M06-HF run on YZnPO (P4/nmm) finished: theoretical bandgap = 5.88 eV